Q: What does HSE06 give for Hf2ZrTiO8 in Imm2, No. 44 (remark: doubtful: it includes the strain energy of another functional's geometry)?
A: The ΔH_mix relative to Hf3TiO8 (Immm) and Zr3TiO8 (Immm) is 1.361 meV atom⁻¹.

Q: What does HSE06 give for Rh2PdZn9 in P4/mmm?
A: The mean density of states in a window of roughly ±0.4 eV centred on EF is 0.313 states/eV per atom.

Q: What does r2SCAN give for a neutral La-on-In antisite in LaInF6 in Fm-3m (32-atom cell)?
A: The computed widest band gap in the vicinity of the Fermi level is 6.909 eV and the computed gap between the highest occupied and lowest unoccupied levels is 6.909 eV.

Task: estimate the HSE06 result for the Te_{Cl} defect in Cs2AgInCl6 in I4/mmm, No. 139 (1 of 18 replaced).
Answer: energy of substitution 3.2 eV

Task: estimate the PBEsol result for Rh7Co2 in P-31m, No. 162 (remark: not the ground state).
Answer: volume per atom 13 A^3/atom

Task: estimate the PBEsol result for CaLa2RhS2O4 in P-1, No. 2.
Answer: formation energy from the elements -2.2 eV per atom

Task: estimate the HSE06 result for the Mg_{Ti} defect in ZrTi2Ni9 in C2/m, No. 12 (1 of 6 replaced).
Answer: mean density of states in a window of roughly ±0.4 eV centred on EF 0.261 states/eV per atom

Task: estimate the HSE06 result for GaAl3P2As2 in Amm2, No. 38.
Answer: computed electronic band gap 1.9 eV

Task: estimate the PBEsol result for Mg substituting for Pb in Zr5Pb3Sb in P63/mcm (1 in 12).
Answer: energy of substitution 1.4 eV

Task: estimate the r2SCAN result for a neutral Nb vacancy (site 1 of 5) in Nb12MoAl3 in Pmmm (32-atom cell, from the pure elements).
Answer: defect formation enthalpy ΔHf 3.3 eV

Q: What does SCAN+rVV10 give for the Ta_{W} defect in WSnS4 in Cm, No. 8 (1 of 6 replaced)?
A: The mean density of states in a window of roughly ±0.4 eV centred on EF is 0.315 states/eV per atom.

Q: What does vdW-DF-C09 give for the Rh_{Zr} defect in t-ZrO2 (1 of 16 replaced)?
A: The total spin magnetic moment of the cell is 1 μ_B and the largest atomic spin magnetic moment is 0.622 μ_B.

Task: estimate the PBEsol result for YPdNiIn in F-43m, No. 216.
Answer: bulk modulus 117 GPa

Task: estimate the PBEsol result for the (100) surface of HoCo2Si2 in I4/mmm (5.7 Å film).
Answer: work function φ 4.2 eV

Task: estimate the HSE06 result for YCoRuGe2 in I-4m2, No. 119.
Answer: mean density of states in a window of roughly ±0.4 eV centred on EF 0.300 states/eV per atom

Q: What does PBEsol give for LaYO2Te in I4mm?
A: The computed electronic band gap is 1.6 eV.